First-principles data

amorphous In-Ga-Zn oxide (In:Ga:Zn = 1:3:6), O atom (neighbours Ga at 1.81 Å (which has 4 O), Zn at 2.03 Å (5 O), Zn at 2.03 Å (5 O), In at 2.49 Å (6 O)), defect-free, quenched sample 4 by HSE06 ΔSCF on r2SCAN geometries (remark: not checked against measurements; a learned potential made the glass) -> core-level O 1s binding-energy shift (relative to its element's mean in the defect-free film) -0.26 eV
a-Si3N4 slab terminated by NH2 (4.3 nm⁻²) and NH (4.3 nm⁻²), reaction N-[C4H8O]* + HfCp(NMe2)3 → N-Hf(C5H5)(NMe2)2* + [C4H8O]NMe2* (HfCp(NMe2)3 = (cyclopentadienyl)tris(dimethylamido)hafnium) at a full inhibitor layer of butanal (bound by butanal → C4H8O*; 0.9 per nm²), surface cell area 1.16 nm², p = 10 Pa by transition-state theory on HSE06-D3(BJ)//r2SCAN+rVV10 (remark: not checked against measurements; a structure isn't fully relaxed; from a constrained structure, not a true saddle; its edge-sharing tetrahedra may be unusually reactive; one patch of a glass that a learned potential made; the slab has a lower form; with estimated vibrations) -> log10 of the rate constant of the reaction from the adsorbed state in s⁻¹ (250 °C) -46.0
W at the [1-100](11-23) STGB in hcp Ru (tilt axis [1-100], boundary plane (11-23)), area per solute atom of 0.83 nm² by r²SCAN (remark: not checked against measurements; the host has moments that may be an artifact) -> free-surface segregation energy from a substitutional site in bulk Ru (negative if bound) (solute left where the cleavage finds it) 0.28 eV
intact O2 molecule in the interstitial space of amorphous In–Ga–Zn oxide (In/Ga/Zn = 1/1/4), void-edge site that at charge 0 holds triplet O2 bound end-on to Zn, O–Zn = 2.44 Å, distal O not bonded to a metal by HSE06 (relaxed in HSE06) (remark: a learned potential made the glass; not checked against measurements, and a related check on crystals missed; one site in one model) -> effective correlation energy U 0.70 eV
free-standing wurtzite (P6_3mc) GaN(11-20) slab with 10 cation layers, 1 H2O adsorbed on each surface per 29 Å² cell by r2SCAN+rVV10 (remark: not checked against measurements) -> mean bond length in cation layer 1 (counted from the surface, mean of both faces) 1.894 Å, mean bond length in cation layer 2 (counted from the surface, mean of both faces) 1.947 Å, mean bond length in cation layer 3 (counted from the surface, mean of both faces) 1.950 Å, mean bond length in cation layer 4 (counted from the surface, mean of both faces) 1.948 Å, mean bond length in cation layer 5 (counted from the surface, mean of both faces) 1.948 Å
[Al(C2F3O2)(H2O)5]2+ in water, octahedral, singlet, ligand bound by 1 carboxyl O; ligand, in any protonation state: trifluoroacetate by B3LYP-D4/C-PCM with no outer waters -> O-H bond length of the most positive H 0.972 Å, zero-point energy 408.6 kJ/mol, coordination number of Al 6
coincidence interface of Mo(110) with O-terminated α-quartz SiO2(0001), 17:6 supercell match, relative rotation 4.7°, with the strain (-0.9% and -4.3%) applied to SiO2 by r2SCAN+rVV10 (remark: the same calculation in r2SCAN missed its lab check; an idealized interface; the partner is strained, as a thick film wouldn't be; the partner has distorted; the bare oxygen-rich face may have a lower form) -> work of adhesion 6.42 J/m², work of separation (each face keeping its interfacial atoms) 6.46 J/m²
interstitial hydrogen in an a-HfO2 stack contacted on both sides by TaN(001) electrodes, with an O excess of 4.8 nm⁻², 9.6 Å off the electrode's outermost plane at interface 1, located in a-HfO2, 8.0×10¹³ per cm² by r²SCAN (remark: one site in one model) -> charge state at the electrode's Fermi level -1 e, number of Bader electrons that the electrode gains from the defect -0.43, Bader charge of the H atom -0.56 e, length of the H atom's shortest bond, to Hf 1.94 Å
silicon (100) surface, 2×1 dimer reconstruction, with one chlorine atom on each dimer atom, reaction SnCl4 → SnCl3* + Cl* (opening one of the surface's Si-Si bonds), A = 1.18 nm² per cell by r2SCAN+rVV10 (remark: this method missed its lab check on barriers; a lower path may exist; its electronic state is in doubt) -> activation barrier (from the adsorbed state) 2.33 eV, transition-state energy (relative to the separated reactants) 2.00 eV
methylated amorphous SiO2 with 2.8 Si-CH3/nm² and 1.4 OH/nm² (model of SiOCH), reaction O-H* + Ru(chd)(CO)3 → O-Ru(CO)3(chd·H)* (Ru(chd)(CO)3 = tricarbonyl(1,3-cyclohexadiene)ruthenium) at a full inhibitor layer of butylphosphonic acid (bound by BuPO3H2 + OH* → PC4H10O3* + H2O; 0.7 per nm²), surface cell area 1.45 nm², p = 10 Pa by transition-state theory on ωB97M-V//r2SCAN+rVV10 (remark: not checked against measurements; a higher saddle may lie on the way; an unconfirmed saddle; one patch of a glass that a learned potential made; the slab may have a lower form; with estimated vibrations) -> log10 of the rate constant of the reaction from the adsorbed state in s⁻¹ (250 °C) -20.3
aqueous cleavage of the Si-O bond of Si(OSi(OH)3)2(OH)-OSi(OH)3 (a cluster model of SiO2) by HF2⁻, with 3 extra explicit water molecules and 1 M etchant, via an associative route by PBE0-D3(BJ)/SMD//B3LYP-D4 (remark: this method missed its lab check) -> Gibbs energy of the reactant complex relative to the separated reactants (25 °C) -14.4 kJ/mol, Gibbs energy of the first transition state relative to the separated reactants (Si-F forms and H transfer, 25 °C) 44.3 kJ/mol, Gibbs energy of the intermediate relative to the separated reactants (adduct, 25 °C) 29.4 kJ/mol, Gibbs energy of the second transition state relative to the separated reactants (Si-O breaks and H transfer, 25 °C) 37.2 kJ/mol, Gibbs energy of the product complex relative to the separated reactants (25 °C) -3.2 kJ/mol
one hafnium atom on a suspended hexagonal BN single layer with a four-atom nanopore centred on a missing N site, its three neighbours also missing, landing site, 68 atoms in the sheet supercell by HSE06+rVV10 on r2SCAN+rVV10 geometries -> highest filled level relative to the vacuum (on the atom's side) -6.46 eV, lowest empty level relative to the vacuum (on the atom's side) -5.25 eV